Relaxed structures from a DFT study of N on C's site next to Si on C's site in SiC (P63mc); 4H polytype, on the C site with 4 Si at 1.89 Å and the C site with 4 Si at 1.88 to 1.90 Å

They can include metastable forms, forms that only their symmetry keeps from distorting, and reference structures, such as a clean host or a free molecule. Many lattices were held, and may come from another functional. Learned potentials proposed many of the starting structures, and made any amorphous part.

A supercell with the defect (78 C, 1 N and 81 Si atoms, charge +1), relaxed in r2SCAN:
160
Lattice="-6.1558 10.6622 0 7.6948 -2.6655 -10.0772 -12.3116 -5.3311 0" pbc="T T T"
Si -3.067 -5.325 -10.074
Si 0.001 -5.331 -10.073
Si -4.619 -2.667 -10.075
Si -6.153 0 -10.075
Si -3.079 -0.004 -10.075
Si 3.073 0.003 -10.072
Si -4.612 2.666 -10.076
Si 1.541 2.667 -10.074
Si -3.08 5.331 -10.075
C -6.193 -5.287 -8.203
C -3.036 -5.264 -8.186
C -7.698 -2.67 -8.196
C -4.619 -2.665 -8.189
C 1.513 -2.661 -8.193
C 4.55 -2.659 -8.205
C -1.529 -2.638 -8.192
C -9.201 -0.06 -8.191
C -6.149 -0.003 -8.186
C -3.079 -0.007 -8.188
C 0.004 0.008 -8.191
C 3.074 0 -8.187
C -1.544 2.637 -8.191
Si -10.79 2.673 -8.209
C -7.618 2.67 -8.188
C -4.588 2.666 -8.19
C 1.541 2.666 -8.187
C -6.154 5.334 -8.186
C -3.082 5.329 -8.189
C -0.041 5.262 -8.189
Si -0.013 -3.55 -7.56
Si -6.176 -3.527 -7.563
Si -3.054 -3.511 -7.559
Si -7.679 -0.918 -7.558
Si -4.614 -0.89 -7.559
Si -1.532 -0.875 -7.561
Si 1.531 -0.885 -7.559
Si -6.107 1.778 -7.558
Si -3.072 1.763 -7.56
Si 0.003 1.777 -7.561
Si 3.075 1.778 -7.559
Si -4.618 4.44 -7.558
Si -1.564 4.395 -7.559
Si -3.128 7.108 -7.566
Si -4.609 -5.977 -7.467
Si 4.606 -0.886 -7.548
Si -9.027 1.662 -7.484
Si -7.686 4.447 -7.545
Si 1.539 4.438 -7.55
Si -0.213 6.978 -7.468
C -7.689 -6.225 -5.659
C -9.233 -3.553 -5.666
C -6.161 -3.553 -5.665
C -3.078 -3.546 -5.666
C -10.774 -0.879 -5.658
C -7.693 -0.893 -5.662
C -4.618 -0.89 -5.663
C -1.538 -0.884 -5.664
C 1.536 -0.886 -5.662
C -6.147 1.777 -5.661
C -3.078 1.773 -5.663
C 0.001 1.78 -5.664
C -7.699 4.442 -5.652
C -4.62 4.442 -5.664
C -1.547 4.433 -5.661
C -6.16 7.108 -5.667
C -3.084 7.108 -5.672
C -12.355 1.753 -5.602
C -9.201 1.76 -5.613
C -10.774 4.488 -5.601
Si -1.542 -2.665 -5.05
Si -3.081 -0.003 -5.051
Si -10.775 2.666 -5.053
Si 1.542 2.673 -5.051
Si -4.619 7.995 -5.051
Si -6.165 -5.317 -5.009
Si -7.696 -2.666 -5.036
Si -4.618 -2.665 -5.041
Si -9.226 -0.012 -5.016
Si -6.155 0 -5.04
Si -0.002 0.005 -5.048
Si 3.082 -0.001 -5.049
Si -7.677 2.669 -5.015
Si -4.614 2.666 -5.041
Si -1.541 2.662 -5.049
Si -9.223 5.348 -5.012
Si -6.157 5.332 -5.04
Si -3.082 5.33 -5.043
Si -0.01 5.313 -5.012
Si -1.559 7.996 -5.011
C -9.224 -5.335 -3.167
C -10.768 -2.655 -3.167
C -4.618 -2.667 -3.151
C -6.157 -0.001 -3.15
C -3.084 -0.002 -3.151
C -10.775 2.663 -3.157
C -4.617 2.667 -3.152
C -6.154 5.332 -3.151
C -3.077 5.33 -3.153
C -7.704 7.988 -3.169
C -4.609 7.99 -3.169
C -7.695 -2.667 -3.148
C -12.314 -0.011 -3.132
C -9.232 -0.005 -3.136
C -0.006 0.003 -3.135
C -13.859 2.668 -3.132
C -7.687 2.669 -3.136
C -1.541 2.666 -3.149
C -12.317 5.335 -3.132
C -9.228 5.333 -3.133
Si -10.741 -4.425 -2.567
Si -1.564 0.9 -2.59
Si -6.157 8.848 -2.567
Si -7.694 -4.441 -2.512
Si -12.304 -1.783 -2.522
Si -9.228 -1.776 -2.515
Si -6.156 -1.778 -2.519
Si -3.077 -1.785 -2.532
Si -13.852 0.887 -2.513
Si -10.772 0.887 -2.517
Si -7.693 0.89 -2.516
Si -4.626 0.893 -2.528
Si -15.393 3.556 -2.518
Si -12.311 3.553 -2.515
Si -9.234 3.551 -2.518
Si -6.153 3.558 -2.514
Si -3.084 3.557 -2.528
Si -10.771 6.22 -2.514
Si -7.691 6.214 -2.516
Si -4.616 6.217 -2.525
C -10.749 -4.417 -0.693
N -1.578 0.908 -0.714
C -6.167 8.85 -0.694
C -12.315 -1.802 -0.625
C -9.23 -1.774 -0.622
C -6.153 -1.776 -0.624
C -13.851 0.885 -0.621
C -10.774 0.882 -0.623
C -7.688 0.892 -0.626
C -4.604 0.893 -0.632
C -9.235 3.548 -0.625
C -3.074 3.538 -0.632
C -15.392 3.556 -0.623
C -12.309 3.553 -0.621
C -6.151 3.556 -0.621
C -13.851 6.221 -0.621
C -10.766 6.225 -0.622
C -7.694 6.215 -0.623
C -4.615 6.216 -0.63
C -9.219 8.898 -0.632
Si 0.008 -0.006 -0.276
Si -13.853 -2.637 0
Si -9.229 0.005 0
Si -6.16 -0.002 0
Si -3.108 -0.015 -0.003
Si -16.922 2.662 -0.004
Si -7.694 2.668 -0.001
Si -15.383 5.328 0
Si -9.234 5.322 -0.001
Si -3.077 5.332 -0.001
Si -7.699 7.983 0
